When V6MnNi (Pm-3) is calculated with DFT (r2SCAN), the plasma frequency is 3.65 eV, the rms Fermi velocity ⟨v_F²⟩^(1/2) is 2.70 ×10⁵ m/s, the ρλ is 10.7 ×10⁻¹⁶ Ω m² and the spin polarization of the current is -8 %.